DFT results

## Si2CGe (R3m), neutral O interstitial, 28-atom cell
GFN1-xTB (tight binding) results
density of states within about 0.4 eV of the Fermi energy: 0.152 states/eV per atom

## CHf$_5$N$_5$Ta (P3m1), Ta-site W (WTa), 1 out of 4
r²SCAN results
remark: doubtful: the cells may differ in a second way, such as a distortion that only some of them made, so their differences needn't come from the stated change
density of states within about 0.4 eV of the Fermi energy: 0.229 states/eV per atom